Calculated properties

Q: What does PBE0-D3(BJ)/SMD//B3LYP-D4 give for HO₂⁻-mediated Si–H bond oxidation of the SiGe model cluster SiH(GeH₃)F–H in aqueous solution (3 further explicit waters, etchant at 1 mol/L, multistep oxidation) (remark: this method missed its lab check)?
A: The Gibbs energy of activation at 25 °C taken as the largest increase from the reactants or any preceding minimum is 54.5 kJ mol⁻¹ and the log10 of the reaction rate per bond in 1/s from the Eyring equation at 25 °C with 1 M etchant is 3.3.

Task: estimate the PBE0-D3(BJ)/SMD//B3LYP-D4 result for the aqueous cleavage of the Si-C bond of Si(OH)3-CH2SiH3 (a cluster model of SiC or SiCO) by water (no further explicit waters, etchant at 1 mol/L, direct path with no adduct) (remark: this method missed its lab check).
Answer: Gibbs energy of activation at 25 °C taken as the largest increase from the reactants or any preceding minimum 196.8 kJ mol⁻¹ and log10 of the pseudo-first-order Eyring rate constant per bond in s⁻¹ at 25 °C in pure water -21.7

Task: estimate the r2SCAN-D4/SMD//B3LYP-D4 result for the aqueous cleavage of the Ti-N bond of Ti(OH)3-NH2 (a cluster model of the oxidised surface of a nitride of Ti) by H3PO4 (3 further explicit waters, etchant at 1 mol/L, a path on which the metal first binds the new group) (remark: this method missed its lab check; the metal has fewer neighbors than in many solids, so may react far more easily than its film; the metal may hold too few waters; ωB97M-V's barriers on metals are below measured ones).
Answer: Gibbs energy of activation at 25 °C taken as the largest increase from the reactants or any preceding minimum 38.3 kJ mol⁻¹ and log10 of the reaction rate per bond in 1/s from the Eyring equation at 25 °C with 1 M etchant 6.1

Task: estimate the LC-ωPBE-D3(BJ)/SMD//B3LYP-D4 result for the aqueous oxidation of the Si-Si bond of SiH(OH)2-SiH3 (a cluster model of silicon) by H2O2 (3 further explicit waters, etchant at 1 mol/L, an alternative to the lowest path found, multistep oxidation) (remark: this method missed its lab check).
Answer: Gibbs energy of activation at 25 °C taken as the largest increase from the reactants or any preceding minimum 120.4 kJ mol⁻¹

Task: estimate the ωB97M-V/SMD//B3LYP-D4 result for the aqueous-phase reaction of HF, aided by H₃O⁺, with the silicon nitride model compound Si(OH)₃-NHSiF₃ to break the Si–N bond (3 further explicit waters, etchant at 1 mol/L, its parts already together, associative path) (remark: this method missed its lab check; ωB97M-V's Si-N barriers are far below those from measured etch rates).
Answer: Gibbs energy of activation at 25 °C taken as the largest increase from the reactants or any preceding minimum 52.9 kJ mol⁻¹ and log₁₀(k_TST/s⁻¹) per bond (25 °C, [preassociated etchant] = 1 M) 3.5

Task: estimate the LC-ωPBE-D3(BJ)/SMD//B3LYP-D4 result for the aqueous cleavage of the Ge-O bond of Ge(OH)3-OSiH3 (a cluster model of SiGe's oxide) by H3PO4 (3 further explicit waters, etchant at 1 mol/L, associative path) (remark: this method missed its lab check).
Answer: Gibbs energy of activation at 25 °C taken as the largest increase from the reactants or any preceding minimum 40.6 kJ mol⁻¹ and log10 of the reaction rate per bond in 1/s from the Eyring equation at 25 °C with 1 M etchant 5.7

Q: What does ωB97M-V/C-PCM//B3LYP-D4 give for Ge-Ge bond cleavage by HF in the germanium cluster model Ge(GeH₃)₂(OH)-GeH₃ in water (3 further explicit waters, etchant at 1 mol/L, direct path with no adduct) (remark: this method missed its lab check; ωB97M-V's barriers for Ge and SiGe are far above those from measured etch rates)?
A: The Gibbs energy of activation at 25 °C taken as the largest increase from the reactants or any preceding minimum is 152.6 kJ mol⁻¹ and the log10 of the reaction rate per bond in 1/s from the Eyring equation at 25 °C with 1 M etchant is -13.9.

Q: What does ωB97M-V/SMD//B3LYP-D4 give for Ge–Si bond cleavage by aqueous OH⁻ in Ge(OSiH₃)₂(SiH₃)-SiH₃ (a cluster model of SiGe beneath its native oxide) (3 further explicit waters, etchant at 1 mol/L, an alternative to the lowest path found, associative path) (remark: this method missed its lab check; ωB97M-V's barriers for Ge and SiGe are far above those from measured etch rates)?
A: The Gibbs energy of activation at 25 °C taken as the largest increase from the reactants or any preceding minimum is 74.6 kJ mol⁻¹.

Q: What does LC-ωPBE-D3(BJ)/SMD//B3LYP-D4 give for the aqueous-phase reaction of HF₂⁻ and NH₄⁺ with the silicon cluster model SiH(SiH₃)₂-SiH₃ that breaks the Si–Si bond (3 further explicit waters, etchant at 1 mol/L, its parts already together, associative path) (remark: this method missed its lab check)?
A: The Gibbs energy of activation at 25 °C taken as the largest increase from the reactants or any preceding minimum is 134.2 kJ mol⁻¹ and the log₁₀(k_TST/s⁻¹) per bond (25 °C, [preassociated etchant] = 1 M) is -10.7.

Q: What does ωB97M-V/C-PCM//B3LYP-D4 give for the aqueous cleavage of the Sn-O bond of Sn(OH)3-OGa(OH)2(H2O) (a cluster model of an oxide of In, Ga, Zn or Sn, such as IGZO or ITO) by HF with H3O⁺ (3 further explicit waters, etchant at 1 mol/L, its parts already together, a path on which the metal first binds the new group) (remark: this method missed its lab check; the metal has fewer neighbors than in many solids, so may react far more easily than its film; the metal may hold too few waters; ωB97M-V's barriers on metals are below measured ones; forms with a further bridge, which can be much lower, were left out)?
A: The Gibbs energy of activation at 25 °C taken as the largest increase from the reactants or any preceding minimum is 71.5 kJ mol⁻¹ and the log₁₀(k_TST/s⁻¹) per bond (25 °C, [preassociated etchant] = 1 M) is 0.3.

Task: estimate the ωB97M-V/C-PCM//B3LYP-D4 result for the aqueous etch step in which HF breaks the Si-O bond of the Sn-silicate cluster Si(OH)₃-OSn(OH)₃ (3 further explicit waters, etchant at 1 mol/L, an alternative to the lowest path found, associative path) (remark: this method missed its lab check; the metal has fewer neighbors than in many solids, so may react far more easily than its film; the metal may hold too few waters; forms with a further bridge, which can be much lower, were left out).
Answer: Gibbs energy of activation at 25 °C taken as the largest increase from the reactants or any preceding minimum 59.8 kJ mol⁻¹

Q: What does PBE0-D3(BJ)/SMD//B3LYP-D4 give for the H₃PO₄-assisted B-N hydrolysis step in aqueous etching of SiBN (modeled by the B(OH)₂-NHSiH₃ cluster) (3 further explicit waters, etchant at 1 mol/L, associative path) (remark: this method missed its lab check)?
A: The Gibbs energy of activation at 25 °C taken as the largest increase from the reactants or any preceding minimum is 59.8 kJ mol⁻¹ and the log10 of the reaction rate per bond in 1/s from the Eyring equation at 25 °C with 1 M etchant is 2.3.

Task: estimate the LC-ωPBE-D3(BJ)/SMD//B3LYP-D4 result for aqueous-phase silicon–oxygen bond scission by OH⁻ in silicon oxynitride modeled as the Si(NHSiH₃)(OSiH₃)(OH)-OSiH₃ cluster (3 further explicit waters, etchant at 1 mol/L, associative path) (remark: this method missed its lab check).
Answer: Gibbs energy of activation at 25 °C taken as the largest increase from the reactants or any preceding minimum 49.9 kJ mol⁻¹ and log10 of the reaction rate per bond in 1/s from the Eyring equation at 25 °C with 1 M etchant 4.1

Task: estimate the PBE0-D3(BJ)/SMD//B3LYP-D4 result for the aqueous cleavage of the B-N bond of B(NH2)(OH)-NHB(NH2)2 (a cluster model of boron nitride) by HF with H3O⁺ (3 further explicit waters, etchant at 1 mol/L, its parts already together, associative path) (remark: this method missed its lab check; probably overstates the barrier, as another protonated group would leave first; rough, as its top isn't a saddle).
Answer: Gibbs energy of activation at 25 °C taken as the largest increase from the reactants or any preceding minimum 68.1 kJ mol⁻¹ and log₁₀(k_TST/s⁻¹) per bond (25 °C, [preassociated etchant] = 1 M) 0.9

Q: What does ωB97M-V/SMD//B3LYP-D4 give for the cleavage of the Ge-N bond by aqueous F⁻ in the Ge(OH)₃-NH₂ cluster model of an oxidized Ge nitride surface (3 further explicit waters, etchant at 1 mol/L, associative path) (remark: this method missed its lab check)?
A: The Gibbs energy of activation at 25 °C taken as the largest increase from the reactants or any preceding minimum is 38.4 kJ mol⁻¹, the log10 of the reaction rate per bond in 1/s from the Eyring equation at 25 °C with 1 M etchant is 6.1 and the log_10 of the per-bond second-order Eyring rate constant (M⁻¹ s⁻¹) at 25 °C in the dilute limit is 6.1.

Task: estimate the r2SCAN-D4/SMD//B3LYP-D4 result for wet-chemical oxidation of the Ge-H bond in GeH(GeH₃)₂-H (cluster model for Ge) with an aqueous HOCl solution (3 further explicit waters, etchant at 1 mol/L, one-step oxidation) (remark: this method missed its lab check; B3LYP-D4 and ωB97M-V disagree, so the saddle may be misplaced; ωB97M-V's barriers for Ge and SiGe are far above those from measured etch rates).
Answer: Gibbs energy of activation at 25 °C taken as the largest increase from the reactants or any preceding minimum 66.2 kJ mol⁻¹ and log10 of the reaction rate per bond in 1/s from the Eyring equation at 25 °C with 1 M etchant 1.2

Q: What does r2SCAN-D4/SMD//B3LYP-D4 give for the aqueous cleavage of the Si-C bond of Si(OH)3-CH3 (a cluster model of a low-k organosilicate) by H3PO4 (3 further explicit waters, etchant at 1 mol/L, an alternative to the lowest path found, direct path with no adduct) (remark: this method missed its lab check)?
A: The Gibbs energy of activation at 25 °C taken as the largest increase from the reactants or any preceding minimum is 166.6 kJ mol⁻¹.

Task: estimate the LC-ωPBE-D3(BJ)/SMD//B3LYP-D4 result for the aqueous cleavage of the Si-N bond of Si(NH2)2(OH)-NHSiH3 (a cluster model of silicon nitride) by NH2OH (by its O) (3 further explicit waters, etchant at 1 mol/L, an alternative to the lowest path found, associative path) (remark: this method missed its lab check; ωB97M-V's Si-N barriers are far below those from measured etch rates).
Answer: Gibbs energy of activation at 25 °C taken as the largest increase from the reactants or any preceding minimum 65.2 kJ mol⁻¹

Task: estimate the DLPNO-CCSD(T)/CBS//B3LYP-D4 plus ωB97M-V/SMD solvation result for the aqueous reaction of HF with Si(NH₂)F₂–NH₂ (a molecular model of silicon nitride) to cleave the Si–N linkage (3 further explicit waters, etchant at 1 mol/L, associative path) (remark: this method missed its lab check; ωB97M-V's Si-N barriers are far below those from measured etch rates).
Answer: Gibbs energy of activation at 25 °C taken as the largest increase from the reactants or any preceding minimum 52.6 kJ mol⁻¹ and log10 of the reaction rate per bond in 1/s from the Eyring equation at 25 °C with 1 M etchant 3.6

Task: estimate the PBE0-D3(BJ)/SMD//B3LYP-D4 result for the aqueous cleavage of the Si-O bond of Si(CH3)3-OSiH3 (a cluster model of a low-k organosilicate) by OH⁻ with N(CH3)4⁺ (3 further explicit waters, etchant at 1 mol/L, its parts already together, associative path) (remark: this method missed its lab check).
Answer: Gibbs energy of activation at 25 °C taken as the largest increase from the reactants or any preceding minimum 74.0 kJ mol⁻¹ and log₁₀(k_TST/s⁻¹) per bond (25 °C, [preassociated etchant] = 1 M) -0.2

Task: estimate the PBE0-D3(BJ)/SMD//B3LYP-D4 result for the aqueous cleavage of the Mo-O bond of MoO2(OH)-OMoO2OH (a cluster model of MoO3) by HF2⁻ (3 further explicit waters, etchant at 1 mol/L, a path on which the metal first binds the new group) (remark: this method missed its lab check; rough, as its top isn't a saddle; the metal has fewer neighbors than in many solids, so may react far more easily than its film; the metal may hold too few waters; ωB97M-V's barriers on metals are below measured ones; forms with a further bridge, which can be much lower, were left out).
Answer: Gibbs energy of activation at 25 °C taken as the largest increase from the reactants or any preceding minimum 28.9 kJ mol⁻¹ and log10 of the reaction rate per bond in 1/s from the Eyring equation at 25 °C with 1 M etchant 7.7

Q: What does ωB97M-V/C-PCM//B3LYP-D4 give for the Si-O bond-breaking step in PSG wet etching by water alone (cluster model SiF₃-OPO(OH)₂) (3 further explicit waters, in pure water, associative path) (remark: this method missed its lab check)?
A: The Gibbs energy of activation at 25 °C taken as the largest increase from the reactants or any preceding minimum is 12.3 kJ mol⁻¹ and the log10 of the pseudo-first-order Eyring rate constant per bond in s⁻¹ at 25 °C in pure water is 10.6.

Q: What does DLPNO-CCSD(T)/CBS//B3LYP-D4 plus ωB97M-V/SMD solvation give for the cleavage of the Si–H bond in the Si(SiH₃)F₂–H cluster model of silicon by F⁻ in aqueous solution (3 further explicit waters, etchant at 1 mol/L, an alternative to the lowest path found, associative path) (remark: this method missed its lab check)?
A: The Gibbs energy of activation at 25 °C taken as the largest increase from the reactants or any preceding minimum is 107.5 kJ mol⁻¹.

Q: What does ωB97M-V/C-PCM//B3LYP-D4 give for the aqueous cleavage of the Si-F bond of Si(OH)3-F by HO2⁻ (keeping its O-O bond) (3 further explicit waters, etchant at 1 mol/L, associative path) (remark: this method missed its lab check)?
A: The Gibbs energy of activation at 25 °C taken as the largest increase from the reactants or any preceding minimum is 28.9 kJ mol⁻¹ and the log10 of the reaction rate per bond in 1/s from the Eyring equation at 25 °C with 1 M etchant is 7.7.

Q: What does ωB97M-V/SMD//B3LYP-D4 give for the aqueous cleavage of the Si-Si bond of SiF-Si under the dimer of a nine-atom cage cut from Si(100) and capped with H (a cluster model of silicon) by F⁻ (3 further explicit waters, etchant at 1 mol/L, an alternative to the lowest path found, associative path) (remark: this method missed its lab check; rough, as a constrained structure stands in for a saddle)?
A: The Gibbs energy of activation at 25 °C taken as the largest increase from the reactants or any preceding minimum is 65.9 kJ mol⁻¹.

Q: What does r2SCAN-D4/SMD//B3LYP-D4 give for F⁻-mediated splitting of Si(OH)₃-OSi(OH)F₂ (SiO₂ model cluster) at its Si–O bond under aqueous conditions (3 further explicit waters, etchant at 1 mol/L, associative path) (remark: this method missed its lab check)?
A: The Gibbs energy of activation at 25 °C taken as the largest increase from the reactants or any preceding minimum is 41.6 kJ mol⁻¹ and the log10 of the reaction rate per bond in 1/s from the Eyring equation at 25 °C with 1 M etchant is 5.5.

Task: estimate the LC-ωPBE-D3(BJ)/SMD//B3LYP-D4 result for the aqueous cleavage of the Si-H bond of SiH(SiH3)2-H (a cluster model of silicon) by HF (3 further explicit waters, etchant at 1 mol/L, associative path) (remark: this method missed its lab check).
Answer: Gibbs energy of activation at 25 °C taken as the largest increase from the reactants or any preceding minimum 89.3 kJ mol⁻¹ and log10 of the reaction rate per bond in 1/s from the Eyring equation at 25 °C with 1 M etchant -2.8

Q: What does PBE0-D3(BJ)/SMD//B3LYP-D4 give for the aqueous oxidation of the Si-Ge bond of SiH2(GeH3)-GeH3 (a cluster model of SiGe) by peracetic acid with HF (3 further explicit waters, etchant at 1 mol/L, its parts already together, one-step oxidation) (remark: this method missed its lab check; ωB97M-V's barriers for Ge and SiGe are far above those from measured etch rates)?
A: The Gibbs energy of activation at 25 °C taken as the largest increase from the reactants or any preceding minimum is 106.4 kJ mol⁻¹ and the log₁₀(k_TST/s⁻¹) per bond (25 °C, [preassociated etchant] = 1 M) is -5.8.

Q: What does ωB97M-V/SMD//B3LYP-D4 give for aqueous Si–O scission in a Si(OH)₂F-OSi(OH)₃ cluster used to model SiO₂ (H2O as the attacking species, H₂PO₄⁻ as the assisting anion) (3 further explicit waters, etchant at 1 mol/L, an alternative to the lowest path found, associative path) (remark: this method missed its lab check)?
A: The Gibbs energy of activation at 25 °C taken as the largest increase from the reactants or any preceding minimum is 62.4 kJ mol⁻¹.

Q: What does ωB97M-V/C-PCM//B3LYP-D4 give for the Si-N cleavage reaction in silicon nitride wet etching by aqueous OH⁻ (model cluster Si(NHSiH₃)₂F-NHSiH₃) (3 further explicit waters, etchant at 1 mol/L, associative path) (remark: this method missed its lab check; ωB97M-V's Si-N barriers are far below those from measured etch rates)?
A: The Gibbs energy of activation at 25 °C taken as the largest increase from the reactants or any preceding minimum is 48.0 kJ mol⁻¹ and the log10 of the reaction rate per bond in 1/s from the Eyring equation at 25 °C with 1 M etchant is 4.4.

Q: What does ωB97M-V/SMD//B3LYP-D4 give for the aqueous cleavage of the Si-Si bond of SiH2-SiH2 in the ring SiH2(SiH2)4 (a cluster model of amorphous silicon) by F⁻ (3 further explicit waters, etchant at 1 mol/L, an alternative to the lowest path found, associative path) (remark: this method missed its lab check; rough, as a constrained structure stands in for a saddle)?
A: The Gibbs energy of activation at 25 °C taken as the largest increase from the reactants or any preceding minimum is 82.5 kJ mol⁻¹.

Task: estimate the ωB97M-V/SMD//B3LYP-D4 result for H₃O⁺-mediated Si–O bond hydrolysis in Si(OH)₃–OSi(OH)₃ (SiO₂ cluster model) in aqueous solution (4 further explicit waters, etchant at 1 mol/L, an alternative to the lowest path found, associative path) (remark: this method missed its lab check; probably too high, as the hydronium must stay beside the bond).
Answer: Gibbs energy of activation at 25 °C taken as the largest increase from the reactants or any preceding minimum 83.5 kJ mol⁻¹